DFT results

At the r2SCAN-L level, C10H8Cl2CuI2N2 in P-1 (+1.5% uniaxial strain along [100], other dimensions held) shows a calculated band gap of 0.9 eV.
According to PBEsol, FeRh2In3 in P4/mmm (remark: not the ground state) has a net moment of 0.3 μB/atom.
According to SG4, V7Zn in I4/mmm has a density of states within about 0.2 eV of the Fermi level of 1.400 states/eV per atom.
At the TASK level, La3Au3AsP2H3 in R3 (remark: doubtful) shows a mean electron mass of 0.61 m_e.
At the HSE03 level, Y2TaNbPb2 in P-4m2 (remark: without LO-TO splitting) shows a top optical phonon of 202 cm-1.
At the HISS level, Na2ThSb2 in P-3m1 shows a calculated band gap of 1.3 eV.
At the r2SCAN level, beta-NaFeO2-type MgSiN2 (-0.8% uniaxial strain along [001]) shows a hole mass (harmonic mean over directions) of 1.388 m_e, an energy relative to the unstrained cell of 0.694 meV/atom and a uniaxial stress, positive in tension of -2.362 GPa.
According to PET-OMAD-S (machine-learned potential), Sb3GaS4Te2 in Cm (remark: without LO-TO splitting) has a top optical phonon of 352 cm-1.
At the PBEsol level, MgTiPd4 in Cmmm (on the lattice of MgTiAu4) shows a density of states within about 0.2 eV of the Fermi level of 0.750 states/eV per atom.
According to PBEsol, CrBiTe2 in R-3m (at 1.5 GPa) has a lattice constant a of 3.684 Å, a lattice constant c of 27.78 Å, a density of 7.876 g/cm³, a mean distance to the nearest neighbour of 2.744 Å, a shortest distance from Bi to its first shell of neighbours of 3.080 Å and a longest distance from Bi to its first shell of neighbours of 3.080 Å.
At the TASK level, CaPtP6 in C2/m shows a hole mass (harmonic mean over directions) of 0.400 m_e.
At the r2SCAN level, NbVRu4Zn2 in P4/mmm (+0.5% uniaxial strain along [110]) shows a lattice constant a of 3.080 Å, a lattice constant c of 11.81 Å, a density of 10.06 g/cm³, a mean distance to the nearest neighbour of 2.618 Å, a shortest distance from Nb to its first shell of neighbours of 2.663 Å and a longest distance from Nb to its first shell of neighbours of 2.673 Å.
At the HSE06+D3(BJ) level, C4Br6 in C2/m shows a calculated band gap of 4.4 eV.
According to LDA, PbPt2S3Se3 in Cm (remark: doubtful: it includes the strain energy of another functional's geometry) has an energy of formation of -0.4 eV/atom.
According to HSE06, TlYbSe2 in P6_3/mmc has a mean electron mass of 0.34 m_e.
At the r2SCAN+SOC level, Nb4Mo3Ni2 in P-3m1 (-1.5% uniaxial strain along [1-100]) shows a density of states within about 0.2 eV of the Fermi level of 1.025 states/eV per atom.
At the r2SCAN level, VCr2GaO6 in R3 (remark: not the ground state) shows a net moment of 0.8 μB/atom.
At the GW (G0W0@r2SCAN) level, AlGa3S4Br4 in Cm (on the lattice of AlGa3S4I4) shows a calculated smallest direct gap of 4.753 eV.
At the optB86b-vdW level, InScZnO4 in R3m (+2% biaxial strain in the (0001) plane, other dimensions held) shows a hole mass (harmonic mean over directions) of 0.814 m_e.
According to DSH, C4H12Br4FeP in F-43m (+1% biaxial strain in the (001) plane) has a largest spin moment on one atom of 4.361 μB.
According to PBEsol, Be3Zn3SeTe5 in P3m1 (remark: without LO-TO splitting) has a top optical phonon of 512 cm-1.
At the r2SCAN+rVV10+SOC level, TaTi2S2Se4 in Cm (-0.5% biaxial strain in the (001) plane) shows a density of states within about 0.2 eV of the Fermi level of 0.412 states/eV per atom.
At the r2SCAN+SOC level, Zr6CSn in R-3 shows an energy of formation of -0.4 eV/atom.
According to r2SCAN, TiCu2Al in P4/mmm has a net moment of 0.2 μB/atom.